Crystal & Space group & System & measured & Method & Remark & Result \\
\hline
CSnPb2 & #31 & - & - & r²SCAN & - & N(E) within ~0.4 eV of EF 0.400 states/eV per atom \\
V3Fe & #223 & Co-for-Fe substitution, substituted fraction x = 1/8 & - & GGA-PBEsol & - & substitution energy -0.10 eV \\
BaIrPdO6 & #149 & - & - & r2SCAN-L & - & largest local magnetic moment (spin contribution) 1.299 Bohr magnetons \\
Ag2ZnGeTe4 & #82 & As-for-Te substitution, substituted fraction x = 1/16 & - & MACE-MPA-0 (machine-learned potential) & - & substitution energy 0.71 eV \\
Mg3Pb3P2TeO14 & #150 & F-for-O substitution (site 3 of 3), substituted fraction x = 1/28 & undoped Mg3Pb3P2TeO14 (trigonal, P321): band gap 4.96 eV & HSE & - & theoretical widest gap in the density of states around EF 2.390 eV; theoretical energy gap between occupied and unoccupied states 1.710 eV; total spin moment ms of the cell 1 Bohr magnetons; largest local magnetic moment (spin contribution) 0.178 Bohr magnetons \\
Ga4Al4TeSe7 & #156 & Zn-for-Ga substitution (site 2 of 4), substituted fraction x = 1/16 & - & MACE-MPA-0+D3(BJ) (machine-learned potential) & - & substitution energy 0.78 eV \\
NdBiSbO4I & #139 & - & - & SevenNet-0 (machine-learned potential) & - & E_form -1.96 eV/atom \\
TaWCo4 & P63mc & (10-10) surface, 8.1 Å film & - & r2SCAN+rVV10 & - & theoretical band gap 0.00 eV \\
(010)-oriented TiTaW2 surface & #44 & 6.8 Å thick & - & r2SCAN+rVV10 & - & N(E) within ~0.2 eV of EF 1.088 states/eV per atom \\
BaCo2N2 & #140 & - & - & WC & doubtful: it includes the strain energy of another functional's geometry & E_form -0.63 eV/atom \\
MnPt4Pd3 & #12 & Fe-for-Pd substitution (next to 4 Mn and 8 Pt), substituted fraction x = 1/12 & - & HSE & - & N(E) within ~0.4 eV of EF 0.545 states/eV per atom; spin polarisation of the electronic states near the Fermi level -19.51 %; total spin moment ms of the cell 29.6 Bohr magnetons; largest local magnetic moment (spin contribution) 4.269 Bohr magnetons \\
(11-20)-oriented Rh3NiAl6 surface & #156 & 6.2 Å thick & - & r²SCAN & - & surface energy 1.71 J/m² \\